We ran r2SCAN+rVV10//rev-vdW-DF2 on the reaction Al(iPr-amd)I* → Al(iPr-amd)* + I* on Al/Co-terminated CoAl(110) (iPr-amd: N,N'-diisopropylacetamidinate) (remark: this method puts whole depositions too far uphill; a bond is so stretched that an adsorbate may be little more than its pieces; the slab's lower magnetic state isn't used) and found that its reaction energy at infinite separation of the adsorbed species is -0.05 eV.

We ran HSE06-D3(BJ)//r2SCAN+rVV10 on the reaction Cl* + BuSH → SBu* + HCl (BuSH = butanethiol) on Cl-terminated Si(100)-(2×1), one Cl per surface dimer atom (1.18 nm² periodic slab model) (remark: not checked against measurements) and found that its reaction energy from the separated reactants to the adsorbed products is 0.01 eV, its reaction energy between isolated reactants and isolated products is 0.02 eV and its desorption energy of the gaseous by-product is 0.01 eV.

We ran RPBE//rev-vdW-DF2 on the reaction ZrBr4* → ZrBr3* + Br* on Si-terminated ZrSi2(021) (axes c < a < b) (remark: this method puts whole depositions too far uphill) and found that its reaction energy at infinite separation of the adsorbed species is -0.75 eV.

We ran r2SCAN+rVV10//rev-vdW-DF2 on loss of one F atom from adsorbed Al(CH3)ClF to the surface, forming Al(CH3)Cl* and F*, on Al-terminated RuAl(100) (remark: this method puts whole depositions too far uphill) and found that its reaction energy at infinite separation of the adsorbed species is 0.97 eV.